Calculations on crystalline CuPt on amorphous ZrO2 with DFT-r2SCAN (remark: a learned potential made the glass) yield a separated-electrode WF of 5.289 eV and an unrelaxed work of separation of 1.140 J/m².

With r2SCAN with HSE06 band edges, we obtain for the Y$_3$Si–a-HfO$_2$ interface (remark: a learned potential made the glass; doubtful) a barrier height Φ$_{Bp}$ of 4.579 eV.

With r2SCAN+rVV10 with HSE06 band edges, we obtain for a Cu$_3$Au(111)/LiTaO$_3$(10−10) stack a barrier height Φ$_{Bn}$ of 1.62 eV.

With r2SCAN+rVV10 with HSE06 band edges, we obtain for a Co(0001)/Y$_2$Si$_2$O$_7$(110) stack a barrier height Φ$_{Bn}$ of 2.50 eV.

With HSE06 with spin–orbit coupling, we obtain for Hg0.625Cd0.375S/Zn0.4375Mg0.5625Se on InP(001) a conduction-band edge of Zn$_{0.4375}$Mg$_{0.5625}$Se above that of Hg$_{0.625}$Cd$_{0.375}$S of 1.620 eV, a valence-band edge of Hg$_{0.625}$Cd$_{0.375}$S above that of Zn$_{0.4375}$Mg$_{0.5625}$Se of 0.298 eV, a calculated bandgap of Hg$_{0.625}$Cd$_{0.375}$S of 0.926 eV and a calculated bandgap of Zn$_{0.4375}$Mg$_{0.5625}$Se of 2.843 eV.

Calculations on a bilayer with PtSeS on top of PtTeSe with r2SCAN+rVV10 with HSE06 band edges yield a conduction-band edge of PtSeS above that of PtTeSe of 0.001 eV.

Calculations on P2$_1$ HfZrO$_4$(10-2) on P-6m2 WN(0001) with r2SCAN+rVV10 (remark: this method missed its lab check) yield a clamped-ion relative permittivity of the film in the thickness direction of 4.84.

Calculations on Mg_Ga at the interface of Al(001) with As-terminated GaAs(001) (sheet concentration of 1.56×10¹⁴ atoms/cm²) with DFT-HSE06 (remark: an idealized interface; the same calculation in r2SCAN failed its lab check on Si and Ge) yield a change in the conduction-band Schottky barrier with dopant segregation (doped − undoped) of 0.55 eV.

With r2SCAN+rVV10 with HSE06 band edges, we obtain for Fm-3m VN(100) on F-43m InSb(100) (remark: this method failed a lab check: a barrier's change between two metals on one substrate) a barrier height Φ$_{Bn}$ of -0.17 eV and a barrier height Φ$_{Bp}$ of 0.26 eV.

Calculations on Fm-3m Ca(110) on I-42d AgGaTe$_2$(101) with r2SCAN+rVV10 (remark: this method failed a lab check: work of separation) yield a work of separation (WoS) of 1.83 J/m².

With r2SCAN+rVV10, we obtain for P6$_3$/mmc LiNbO$_2$(0001) on R-3 ZnPdF$_6$(0001) a work of separation (WoS) of 2.92 J/m², a shortest distance across the interface of 1.80 Å and an interfacial dipole shift of -7.03 eV.

With r2SCAN+rVV10, we obtain for P-3m1 ZrTe$_2$(0001) on Cmcm BaPd(010) a work of separation (WoS) of 0.97 J/m², a shortest distance across the interface of 3.28 Å and a work function difference (ZrTe$_2$ minus BaPd) of 2.86 eV.

Calculations on Pca21 HfO2(110) on Pna21 LiB3O5(100) with r2SCAN+rVV10 with HSE06 band edges yield a valence-band edge of HfO$_2$ above that of LiB$_3$O$_5$ of 0.45 eV and a conduction-band edge of HfO$_2$ above that of LiB$_3$O$_5$ of -1.92 eV.

Calculations on the Ni$_3$Sb/AlSb(001) interface with r2SCAN with HSE06 band edges (remark: this method failed its lab check) yield a barrier height Φ$_{Bn}$ of 0.92 eV and a barrier height Φ$_{Bp}$ of 0.65 eV.

Calculations on interfacial antimony impurity on germanium lattice sites, NiGe(010) on Ge(001) (sheet concentration of 1.55×10¹⁴ atoms/cm²) with DFT-r2SCAN (remark: the Fermi level reaches a band edge; a lone dopant may differ; an idealized interface; this method failed its lab check) yield a change in the conduction-band Schottky barrier with dopant segregation (doped − undoped) of -0.15 eV.

With r2SCAN+rVV10 with HSE06 band edges, we obtain for R-3m CdCl2(0001) on R-3m Al4C3(0001) a valence-band edge of CdCl$_2$ above that of Al$_4$C$_3$ of -4.14 eV and a conduction-band edge of CdCl$_2$ above that of Al$_4$C$_3$ of -1.42 eV.